Simulation summary

Crystal; Symmetry; Case; Method; Average strain perpendicular to the loading direction [%]
Al3P2As; P3m1; +1.5% uniaxial strain along [1-100]; r²SCAN; -0.361
BaAu2Ga2; I4/mmm; +2.25% uniaxial strain along [001]; r²SCAN; -0.777
ScInGaN3; P3m1; +1.5% uniaxial strain along [0001]; r²SCAN; -0.265
Zn2GeSiN4; I-42m; -2% uniaxial strain along [001]; r²SCAN; 0.662
Ag3AuSe2; R32; +1% uniaxial strain along [11-20]; r²SCAN; -0.406
3R-CuAlO2; -; +1% uniaxial strain along [0001]; r²SCAN; -0.212
CaNi4O8; R-3m; -1.5% uniaxial strain along [0001]; r²SCAN; 0.189
Ba2IrZnN; P4/mmm; -2% uniaxial strain along [110]; r²SCAN; 0.709
kesterite-type Cu2ZnSnS4; -; -1.5% uniaxial strain along [001]; r²SCAN; 0.583
BeZnTe2; P-4m2; +1.5% uniaxial strain along [001]; r²SCAN; -0.473
NiSnF6; R-3; -2% uniaxial strain along [0001]; HSE06; 1.056
chalcopyrite MgSiP2; -; +1% uniaxial strain along [110]; r²SCAN; -0.378
Zr2SnS2Se4; P3m1; +1.2% uniaxial strain along [11-20]; r2SCAN+D3(BJ); -0.254
K3NaMoWO8; P3m1; +0.5% uniaxial strain along [11-20]; HSE06; -0.110
Ba2CoGa; R3m; +1% uniaxial strain along [11-20]; r²SCAN; -0.421
tetragonal zircon BiVO4; I4_1/amd; +4.5% uniaxial strain along [001]; r²SCAN; -1.510